Calculated properties

formula, symmetry, case, theory, remark, result
tetragonal Au2 Sc1, "I4/mmm, tetragonal", -, r2SCAN, -, T_c (μ* = 0.10) 0.00 K; T_c (μ* = 0.16) 0.00 K
tetragonal Be1 Cd3 Te4, "I-42m, tetragonal", valence-band holes, r2SCAN + spin-orbit coupling, -, thermopower S with 1e+18 carriers/cm³ at 600 K 565 μV/K; thermopower S with 1e+19 carriers/cm³ at 600 K 369 μV/K; thermopower S with 1e+20 carriers/cm³ at 600 K 188 μV/K; thermopower S with 1e+21 carriers/cm³ at 600 K 65 μV/K
trigonal Mo1 S1 Se1, "P-3m1, trigonal", valence-band holes, r2SCAN + spin-orbit coupling, "The undoped crystal's own electrons and holes change the coefficient by 10 μV/K or more up to 10¹⁹ per cm³ at 900 K, and the second set's often at heavier doping and lower temperature too. Those values hang on the gap, and on giving electrons and holes the same relaxation time. r2SCAN usually makes a gap too narrow. HSE06 gives these bands a gap of 1.29 eV", max. power factor/τ (T = 300 K) 4.1 ×10¹⁰ W/(m K² s); max. power factor/τ (T = 600 K) 9.0 ×10¹⁰ W/(m K² s); max. power factor/τ (T = 900 K) 14 ×10¹⁰ W/(m K² s)
hexagonal Ba3 O9 Rh2 Zr1, "P6₃/mmc, hexagonal", -, r2SCAN, -, mean onsite force constant of the barium atoms 81 N/m; mean onsite force constant of the rhodium atoms 549 N/m; mean onsite force constant of the zirconium atoms 290 N/m; mean onsite force constant of the oxygen atoms 164 N/m
α-WO₃, "P4/ncc, tetragonal", valence-band holes, HSE06 + spin-orbit coupling, -, max. power factor/τ (T = 300 K) 46 ×10¹⁰ W/(m K² s); max. power factor/τ (T = 600 K) 77 ×10¹⁰ W/(m K² s); max. power factor/τ (T = 900 K) 93 ×10¹⁰ W/(m K² s)
tetragonal Dy1 Ru2 Si2, "I4/mmm, tetragonal", -, r2SCAN, -, phonon energy at which the cumulative resistivity at 77 K reaches 50% of its total 13 meV
Fe(C3H6O)2(SCN)2, P-1, -, r2SCAN+rVV10 and HSE06, -, "ω_LO,max 3174 cm^-1"
Zn4Be3Si3O12S, P-43n, at 600 K, r2SCAN, -, frequency ω at which the normalized cumulative κ_L of 100 nm grains reaches 50% 72 cm^-1; frequency ω at which the normalized cumulative κ_L of 100 nm grains reaches 90% 158 cm^-1
rhombohedral Mg1 O6 Ti2 Zn1, "R3, rhombohedral", -, r2SCAN, -, "max. thickness-shear k² 0.6 %; maximum effective transverse piezoelectric coefficient e_31,f 0.39 C/m²; maximum thin-film energy harvesting figure of merit 0.75 GPa"
Ti3GaC2, P63/mmc, -, r2SCAN, -, zero-point lattice expansion ΔV/V 0.62 % of volume; V(300 K) 12.60 Å³/atom; density at 300 K 5.21 g/cm³; B_static 171 GPa; K(T = 0 K) 167 GPa; K(T = 300 K) 164 GPa
tetragonal Cd2 Cu1 In1 S4, "I-42m, tetragonal", -, r2SCAN, -, mean vibrational wavenumber of the Cu sublattice 105 cm^-1; mean vibrational wavenumber of the Cd sublattice 99 cm^-1; mean vibrational wavenumber of the In sublattice 123 cm^-1; mean vibrational wavenumber of the S sublattice 255 cm^-1
trigonal As1 Mn1 O6 Zn1, "P-31c, trigonal", -, r2SCAN+U, -, vibrational Helmholtz free energy at 50 K 72 meV/atom; vibrational Helmholtz free energy at 100 K 71 meV/atom; vibrational Helmholtz free energy at 200 K 64 meV/atom; vibrational Helmholtz free energy at 298 K 50 meV/atom; vibrational Helmholtz free energy at 600 K -29 meV/atom; vibrational Helmholtz free energy at 1000 K -187 meV/atom
cubic Be3 Ge3 Mn4 O12 Se1, "P-43n, cubic", -, HSE06, -, ε_inf 3.19; refractive index (RI) 1.78; refractive index anisotropy (Δn) 0.000; reflectance in the transparent region below the gap 0.079; α_e 31.1 Å³ per formula unit
monoclinic Sb2 Te5, "C2/m, monoclinic", -, r2SCAN + spin-orbit coupling, "The undoped crystal's own electrons and holes change the coefficient by 10 μV/K or more up to 10¹⁹ per cm³ at 600 K and up to 10¹⁹ at 900 K, and the second set's often at heavier doping and lower temperature too. Those values, of which some even have their sign reversed, hang on the gap, and on giving electrons and holes the same relaxation time. r2SCAN usually makes a gap too narrow. HSE06 gives these bands a gap of 0.49 eV", 300 K undoped thermopower along the axis of third-highest σ -174 μV/K; 600 K undoped thermopower along the axis of third-highest σ -162 μV/K; 900 K undoped thermopower along the axis of third-highest σ -183 μV/K
tetragonal Ca1 Mg6 O8 Zn1, "P4/mmm, tetragonal", -, r2SCAN, -, mean vibrational wavenumber of the Ca sublattice 330 cm^-1; mean vibrational wavenumber of the Mg sublattice 312 cm^-1; mean vibrational wavenumber of the Zn sublattice 188 cm^-1; mean vibrational wavenumber of the O sublattice 411 cm^-1
orthorhombic B2 Gd1 Ru2, "Fddd, orthorhombic", -, PBEsol, -, room-temperature resistivity 54 μΩ-cm
rhombohedral O12 P3 Sn2 Tl1, "R-3c, rhombohedral", -, HSE06, -, ε_inf 2.84; refractive index (RI) 1.69; refractive index anisotropy (Δn) 0.040; reflectance in the transparent region below the gap 0.065; α_e 22.8 Å³ per formula unit
trigonal B2 Ba1 F2 O6 Zn3, "P-3, trigonal", at a temperature of 600 K, r2SCAN, -, phonon thermal conductivity 1.3 W/mK; lattice contribution to thermal conductivity in the isotopically pure limit 1.4 W/mK; phonon thermal conductivity κ_ph in grains of size 100 nm 1.2 W/mK; thermal diffusivity due to phonons 0.42 mm²/s; heat capacity at constant volume (C_v) 3.22 MJ/(m³ K); heat-capacity-weighted anharmonic linewidth (% of frequency) 7.6
monoclinic Li1 Mo2 O8 Sb1, "C2/c, monoclinic", -, HSE06, -, ε_inf 4.65; refractive index (RI) 2.16; refractive index anisotropy (Δn) 0.145; reflectance in the transparent region below the gap 0.134; α_e 19.2 Å³ per formula unit
tetragonal Au1 Mo1 Pd2, "P4/mmm, tetragonal", -, PBEsol + spin-orbit coupling, -, free-carrier plasma frequency 6.2 eV; rms Fermi velocity 0.63 ×10⁶ m/s; N_↑(E_F) + N_↓(E_F) 0.57 per eV per atom; Eliashberg coupling constant λ 0.37; transport e-ph coupling strength (λ_tr) 0.49; median phonon energy weighted by α_tr²F(ω)/ω 14 meV
monoclinic O4 Sc4 Se4 Ti1, "C2/m, monoclinic", -, r2SCAN, has imaginary modes; without LO-TO splitting, maximum zone-center phonon frequency (no LO-TO splitting) 618 cm^-1
monoclinic Ni2 O14 P4 Si1, "C2/c, monoclinic", at a temperature of 600 K, r2SCAN+U, -, "a-axis lattice thermal conductivity 2.0 W/mK; lattice thermal conductivity along [010] 1.9 W/mK; κ_L,c 2.0 W/mK"
tetragonal Ba3 Ir1 O6, "P4/mnc, tetragonal", -, r2SCAN, -, energy above the ground-state hull 17 meV/atom; crystal binding energy relative to isolated atoms 5.24 eV atom⁻¹; density 6.92 g/cm³; DFT+SOC formation energy -2.217 eV atom⁻¹
tetragonal Al4 O12 Sb2 Sr1, "I4/m, tetragonal", -, r2SCAN, -, ε_inf 3.25; ε_ion 9.44; refractive index (RI) 1.80; refractive index anisotropy (Δn) 0.044; reflectance in the transparent region below the gap 0.082; α_e 21.5 Å³ per formula unit
trigonal F2 O6 P2 Sn1, "P-3, trigonal", at a temperature of 300 K, r2SCAN+rVV10, -, median speed of heat-carrying phonons along the highest-κ direction 2.5 km/s; median heat-carrier lifetime in the most thermally conductive direction 9.5 ps
rosiaite-type PbSb₂O₆, -, at a temperature of 600 K, r2SCAN, -, phonon frequency at which cumulative κ_lat reaches 50% of the total 106 cm^-1; phonon frequency at which cumulative κ_lat reaches 90% of the total 324 cm^-1
rhombohedral Cd1 Ga4 S1 Sb4, "R3m, rhombohedral", -, r2SCAN+rVV10, -, mean onsite force constant of the cadmium atoms 73 N/m; mean onsite force constant of the gallium atoms 139 N/m; mean onsite force constant of the antimony atoms 158 N/m; mean onsite force constant of the sulfur atoms 111 N/m
tetragonal Ba1 Cu8 P4, "I4/m, tetragonal", -, r2SCAN, -, maximum phonon frequency 361 cm^-1; mean phonon frequency 174 cm^-1; Debye temperature from the mean phonon frequency 333 K; largest frequency gap in the phonon band structure 42 cm^-1; energy of zero-point lattice vibrations 32.3 meV/atom; specific heat c_v at 298 K 0.392 J g⁻¹ K⁻¹
orthorhombic Ag1 Nb1 S3, "Cmcm, orthorhombic", valence-band holes, r2SCAN + spin-orbit coupling, "The undoped crystal's own electrons and holes change the coefficient by 10 μV/K or more up to 10¹⁹ per cm³ at 300 K, up to 10²⁰ at 600 K and up to 10²⁰ at 900 K, and the second set's often at heavier doping and lower temperature too. Those values hang on the overlap, and on giving electrons and holes the same relaxation time. r2SCAN can close a real gap. HSE06 gives these bands a gap of 0.29 eV", thermopower S with 1e+18 carriers/cm³ at 300 K 20 μV/K; thermopower S with 1e+19 carriers/cm³ at 300 K 31 μV/K; thermopower S with 1e+20 carriers/cm³ at 300 K 66 μV/K; thermopower S with 1e+21 carriers/cm³ at 300 K 28 μV/K
rhombohedral Ba2 Cu1 F1 O2, "R-3m, rhombohedral", mobile electrons, HSE06 + spin-orbit coupling, -, max. power factor/τ (T = 300 K) 18 ×10¹⁰ W/(m K² s); max. power factor/τ (T = 600 K) 43 ×10¹⁰ W/(m K² s); max. power factor/τ (T = 900 K) 64 ×10¹⁰ W/(m K² s)
monoclinic Ba1 Ca1 Ge1 Se4, "P2₁/m, monoclinic", -, HSE06, -, ε_inf 5.44; refractive index (RI) 2.33; refractive index anisotropy (Δn) 0.051; reflectance in the transparent region below the gap 0.160; α_e 28.3 Å³ per formula unit
Ca(OH)2, P-3m1, electrons, HSE06 + spin-orbit coupling, -, thermopower S with 1e+18 carriers/cm³ at 600 K -492 μV/K; thermopower S with 1e+19 carriers/cm³ at 600 K -297 μV/K; thermopower S with 1e+20 carriers/cm³ at 600 K -123 μV/K